| compound | symmetry | theory | result |
|---|---|---|---|
| Na2HgS2 | Cmce | the study of doping limits (r2SCAN, against HSE06's band edges) | n-type doping limit below the conduction band minimum 0.13 eV |
| pyrochlore-type lead titanium oxide | - | HSE | total magnetic moment per atom 0.00 μB/atom |
| Ba6Sr4La2Cu3O6N6 | Fmmm | GGA-PBEsol | atomic volume 19.0 Å³ per atom |
| Ba8CaAg3Bi4O24 | Pm-3m | r2SCAN+rVV10 | E_f -1.88 eV/atom |